| compound | symmetry | system | method | remark | e²Qq/h of ¹¹⁵In [MHz] | Voronoi atomic spin population ρ [electrons] |
|---|---|---|---|---|---|---|
| bixbyite indium sesquioxide | Ia-3, cubic | point defect Se_O, charge +1, spin 1/2, about C1 symmetry, nucleus: In with 6 O at 2.16 to 2.22 Å, 3.44 Å from the atom with the most spin | DD-PBE0 on HSE06 geometries | this charge is never the stable one | 170 | -0.004 |